Computed values

r2SCAN run on monoclinic zirconium oxide, Nb-on-Zr substitution, spin state with total moment 0 μB for defect charge +1 and 1 μB for defect charge 0 (remark: this method missed its lab check) finished: (+/0) defect level above the top of the valence band = 3.22 eV, (+/0) defect level below the bottom of the conduction band = 0.93 eV
DD-RSH-CAM run on rhombohedral LaAlO3 in R-3c, Ge on Al's site (remark: r2SCAN misplaces the host's 4f levels; a lower state may be missing; the host's gap may be too wide; this method missed its lab check) finished: (+/-) defect level above the top of the valence band = 6.27 eV, (+/-) defect level below the bottom of the conduction band = 0.15 eV
DD-r²SCAN run on beta-gallia in C2/m, C-on-O substitution paired with a Ge-on-Ga substitution, most favourable atomic arrangement for each defect charge (remark: not checked against measurements) finished: (+/0) defect level above the top of the valence band = 3.54 eV, pressure coefficient of the (+1/0) transition level relative to the valence band maximum = -3 meV/GPa, pressure coefficient of EC − ε(+1/0) = 48 meV/GPa
HSE06 run on zinc blende indium monophosphide in F-43m, Na-on-In substitution, spin state with total moment 0 μB for defect charge 0 and 1 μB for defect charge -1 (remark: the spin is unsure) finished: (0/-) defect level above the top of the valence band = 0.27 eV, (0/-) defect level below the bottom of the conduction band = 1.08 eV
HSE06 run on trigonal lithium metaniobate, Au-on-Li substitution (remark: spin-orbit coupling matters here, and is left out; less sure for a partly filled d or f shell; the host's gap is unsure) finished: (4+/2+) defect level above the top of the valence band = 1.90 eV, (4+/2+) defect level below the bottom of the conduction band = 3.23 eV, (2+/0) defect level above the top of the valence band = 2.43 eV, (2+/0) defect level below the bottom of the conduction band = 2.70 eV
DD-r²SCAN run on 4H-SiC in P63mc, B on C's site next to S on C's site, in its lowest form at each charge (remark: not checked against measurements) finished: (0/-) defect level above the top of the valence band = 3.19 eV, pressure coefficient of the (0/-1) transition level relative to the valence band maximum = 7 meV/GPa, pressure coefficient of EC − ε(0/-1) = -4 meV/GPa
DD-r²SCAN run on diamond-cubic germanium in Fd-3m, substitutional S impurity paired with a substitutional Sn impurity, most favourable atomic arrangement for each defect charge finished: (2+/+) defect level above the top of the valence band = 0.16 eV, pressure coefficient of the (+2/+1) transition level relative to the valence band maximum = 8 meV/GPa, pressure coefficient of EC − ε(+2/+1) = 40 meV/GPa
HSE06 run on cubic ordered Ga0.875Al0.125As in F-43m, Sb-on-Al substitution, ordered alloy (remark: spin-orbit coupling matters here, and is left out) finished: (2+/+) defect level above the top of the valence band = 0.86 eV, (2+/+) defect level below the bottom of the conduction band = 0.62 eV, (+/0) defect level above the top of the valence band = 1.26 eV, (+/0) defect level below the bottom of the conduction band = 0.23 eV
DD-RSH-CAM run on ordered inverse spinel dizinc stannate in P4122, interstitial As (remark: a lower state may be missing; the guest may have taken a host atom's site; an unsure finite-size correction; the host's gap may be too wide; this method missed its lab check) finished: (5+/3+) defect level above the top of the valence band = 2.83 eV, (5+/3+) defect level below the bottom of the conduction band = 1.95 eV
HSE06 run on rhombohedral yttrium oxide fluoride in R-3m, Ag-on-Y substitution (remark: less sure for a partly filled d or f shell; the host's gap may be too narrow) finished: (0/-) defect level above the top of the valence band = 1.60 eV, (0/-) defect level below the bottom of the conduction band = 5.04 eV, (-/2-) defect level above the top of the valence band = 2.51 eV, (-/2-) defect level below the bottom of the conduction band = 4.13 eV
r²SCAN with HSE06 band edges run on ZnInGaO4 in R3m, P on O's site, on the 3a site with 3 Ga neighbours at a mean 1.91 Å (remark: an unsure finite-size correction; the host's gap may be too narrow; the carriers probably lie mostly on the host's atoms; this method missed its lab check) finished: (7+/5+) defect level above the top of the valence band = 0.91 eV, (7+/5+) defect level below the bottom of the conduction band = 2.12 eV
r2SCAN run on orthorhombic disilicon dinitride oxide in Cmc21, F-on-O substitution paired with a P-on-Si substitution, most favourable atomic arrangement for each defect charge (remark: not checked against measurements) finished: (+/0) defect level above the top of the valence band = 1.66 eV, pressure coefficient of the (+1/0) transition level relative to the valence band maximum = 40 meV/GPa, pressure coefficient of EC − ε(+1/0) = 27 meV/GPa
r²SCAN with HSE06 band edges run on rhombohedral barium titanium oxide, Pd-on-Ti substitution (remark: less sure for a partly filled d or f shell; the host's gap is unsure) finished: (+/0) defect level above the top of the valence band = 0.69 eV, (+/0) defect level below the bottom of the conduction band = 3.27 eV
HISS run on diamond cubic elemental silicon in Fd-3m, substitutional Zn impurity paired with interstitial C, net magnetization 0 μB (q = 0), 1 μB (q = -1), metastable geometry for q = 0 (remark: the same atoms are lower as another defect; this method missed its lab check) finished: (0/-) defect level above the top of the valence band = 0.63 eV, (0/-) defect level below the bottom of the conduction band = 0.80 eV
r2SCAN run on rutile germanium oxide, Rh-on-Ge substitution, most favourable atomic arrangement for each defect charge (remark: not checked against measurements) finished: (0/-) defect level above the top of the valence band = 1.37 eV, pressure coefficient of the (0/-1) transition level relative to the valence band maximum = 12 meV/GPa, pressure coefficient of EC − ε(0/-1) = 39 meV/GPa
HSE06 run on cubic yttrium(III) oxide in Ia-3, P-on-O substitution (remark: an unsure finite-size correction; the host's gap may be too narrow; not checked against measurements) finished: (7+/5+) defect level above the top of the valence band = 1.10 eV, (7+/5+) defect level below the bottom of the conduction band = 4.55 eV